Task: estimate the DFT (r2SCAN) result for the recoil ejection of Si from the surface of Si(111), with one H on each top Si atom (kick along the outward normal to the Si atom, which has 4 Si-Si bonds to the surface and lies 2.26 Å below the highest atom, 1.15 nm² cell at 0 K) (remark: this method missed its lab check on differences between elements' cohesive energies).
Answer: vertical dissociation energy for removing a neutral silicon atom at fixed geometry 9.27 eV